| compound | system | functional | remark | IR intensity per cell with the field normal to the surface [km/mol] |
|---|---|---|---|---|
| a-InGaZnO4 terminated by OH at an areal density of 6.9 nm⁻² | band of the Ga-O stretch of O bonded to Ga and W (one mode per cell) at the reacting site before the step O-WF5* + H2O → O-WF4(OH)* + HF (earlier: WF6 binds at O-H and loses F as HF), 1.2 nm² cell | DFT-PBEsol | not checked against measurements; one small patch, and a learned potential made the glass; less sure, as it couples to atoms that were held | 18 |
| a-SiO2 terminated by OH at an areal density of 4.1 nm⁻² | band of the Si-O stretch of O bonded to Hf and Si (mixed with the bend of OH bonded to Hf and Si; the higher in wavenumber of 2 such; one mode per cell) at the reacting site after the step O-H* + O-Hf(OH)3* → (O)2Hf(OH)2* + H2O (earlier: HfCl4 binds at O-H and loses Cl as HCl, then H2O replaces the grafted group's Cl with OH, releasing HCl (three times)), 1.5 nm² cell | r2SCAN+rVV10 | not checked against measurements; one small patch, and a learned potential made the glass; the product may have lower forms | 280 |